Simulation summary

1. Ca3HgBr8 (space group R-3m): r2SCAN+rVV10 electron effective mass in the ab plane 0.39 m₀, me* along c 0.54 m₀
2. monoclinic silicon diphosphate (space group P21/c): r²SCAN b-axis electron effective mass 0.51 m₀, conduction-band effective mass at 5° from the normal to the (001) plane 0.54 m₀, effective electron mass at 5° to the a direction 0.56 m₀
3. Ca10V6O25 (space group P-3): r²SCAN electron effective mass in the ab plane 6.6 m₀, me* along c 14 m₀
4. In2CrF6 (space group P-1): r2SCAN+U effective electron mass at 23° to the a direction 0.70 m₀, conduction-band effective mass 17° off the ac-plane normal 0.92 m₀, conduction-band effective mass at 22° from the normal to the (001) plane 2.1 m₀
5. LiAuSe (space group Fddd): r²SCAN electron effective mass along the a axis 0.22 m₀, me* along c 0.23 m₀, b-axis electron effective mass 0.45 m₀
6. Li5PS4F2 (space group Amm2): r²SCAN electron effective mass along the a axis 0.42 m₀, b-axis electron effective mass 0.72 m₀, me* along c 3.6 m₀
7. FeGeS (space group P21/c): r²SCAN effective electron mass at 6° to the a direction 1.2 m₀, conduction-band effective mass at 6° from the normal to the (001) plane 1.2 m₀, b-axis electron effective mass 3.3 m₀
8. Rb3HoY2Se6 (space group C2/m): r2SCAN+rVV10 electron effective mass along the a axis 0.47 m₀, b-axis electron effective mass 0.47 m₀, out-of-plane (⊥ ab) electron effective mass m* 0.69 m₀
9. C8H8Br2F2 (space group P21/c): r2SCAN+rVV10 effective electron mass at 4° to the a direction 1.7 m₀, b-axis electron effective mass 2.1 m₀, conduction-band effective mass at 4° from the normal to the (001) plane 14 m₀
10. TlIn2NpBr6 (space group R3): r2SCAN+rVV10 electron effective mass in the ab plane 42 m₀, me* along c 21 m₀
11. Ba2TiSe4 (space group P21/m): r2SCAN+rVV10 b-axis electron effective mass 1.1 m₀, electron effective mass in a direction tilted 9 degrees from the c axis 1.7 m₀, electron effective mass at 9° from the normal to the bc plane 10 m₀
12. NaLiFe(PO4)F (space group Pnma): r2SCAN+U b-axis electron effective mass 5.1 m₀
13. InCr3S5 (space group C2/m): r²SCAN b-axis electron effective mass 1.3 m₀, effective electron mass at 4° to the a direction 4.4 m₀, conduction-band effective mass at 4° from the normal to the (001) plane 27 m₀
14. ZrNbO4F (space group P2221): r²SCAN me* along c 0.92 m₀, b-axis electron effective mass 1.8 m₀, electron effective mass along the a axis 43 m₀
15. Rb2Ce2VSe6 (space group C2/m): r2SCAN+rVV10 b-axis electron effective mass 37 m₀
16. Ba2BiCmO6 (space group P21/c): r²SCAN out-of-plane (⊥ ab) electron effective mass m* 0.36 m₀, b-axis electron effective mass 0.40 m₀, electron effective mass along the a axis 0.42 m₀
17. SrYCuTeSe2 (space group Cmcm): r2SCAN+rVV10 electron effective mass along the a axis 0.33 m₀, me* along c 1.1 m₀, b-axis electron effective mass 1.6 m₀
18. Ba3Mo2O9 (space group R-3c): r²SCAN electron effective mass in the ab plane 8.9 m₀, me* along c 2.4 m₀
19. C10H24AlNO (space group P-1): r2SCAN+rVV10 me* at 20° from [1−11] 1.0 m₀, me* at 22° from [1−1−1] 1.6 m₀, me* at 9° from [110] 6.0 m₀
20. ordered In0.5Al0.5Se (space group C2/c): r2SCAN+rVV10 electron effective mass in a direction tilted 4 degrees from the c axis 0.13 m₀, electron effective mass at 4° from the normal to the bc plane 0.42 m₀, b-axis electron effective mass 0.48 m₀
21. C4H8ClLiO2 (space group P212121): r2SCAN+rVV10 me* along c 1.3 m₀, electron effective mass along the a axis 1.4 m₀, b-axis electron effective mass 4.1 m₀
22. V4O3F9 (space group C2): r2SCAN+U effective electron mass at 3° to the a direction 14 m₀, b-axis electron effective mass 28 m₀
23. Ca2LaNbO6 (space group R3): r²SCAN electron effective mass in the ab plane 5.4 m₀, me* along c 3.8 m₀
24. ordered Na0.5Li0.5PO3 (space group C2/c): r²SCAN electron effective mass in a direction tilted 2 degrees from the c axis 0.47 m₀, b-axis electron effective mass 0.54 m₀, electron effective mass at 2° from the normal to the bc plane 0.67 m₀